First-principles data

At the r2SCAN level, KNa$_2$B$_3$O$_6$ (#5) shows a formation energy of -2.42 eV/atom.